Calculated properties

## substrate-free HfO2 film with a thickness of 2 cation layers, cut parallel to the (111) plane of the polar Pca21 crystal, polar along c, F⁻ addition (positive face) paired with O-to-F exchange (negative face), 1 of each per cell, in-plane area 45 Å²
r2SCAN+rVV10 results
remark: not checked against measurements; the k-mesh can miss a band edge
IP of the P+ surface: 7.66 eV
E_vac − E_VBM at the negative polar surface: 7.03 eV
P+ surface electron affinity: 3.05 eV
electron affinity of the negative polar surface: 2.42 eV
calculated E_g (counting any surface states): 4.61 eV

## unsupported 8-cation-layer ZrO2 (110) slab cleaved from the tetragonal P42/nmc phase, Miller indices referred to a 3.6 × 3.6 × 5.2 Å cell, clean surface
r2SCAN+rVV10 results
remark: not checked against measurements; it may have no barrier to the lower form; only metastable; the k-mesh can miss a band edge
ionisation energy (mean of both faces): 7.44 eV
electron affinity E_vac − E_C (avg. of both sides): 3.76 eV
calculated E_g (counting any surface states): 3.68 eV

## slab model of the monoclinic Hf0.5Zr0.5O2 (-101) surface (P21/c, free-standing, 8 cation layers), alternating Hf and Zr planes, 1 O per surface per 35 Å² cell replaced by 2 Cl each
r2SCAN+rVV10 results
remark: not checked against measurements; the k-mesh can miss a band edge
ionisation energy (mean of both faces): 8.40 eV
electron affinity E_vac − E_C (avg. of both sides): 4.59 eV
calculated E_g (counting any surface states): 3.80 eV